Calculated properties

1. CrPtTi2 (Fm-3m, #225): GGA-PBEsol ρ 10.05 g/cm³, ΔE vs. competing phases 48 meV per atom, total density of states (TDOS) at E_F 0.32 per eV per atom
2. monoclinic copper germanium sulfide: r2SCAN meta-GGA bulk modulus 82 GPa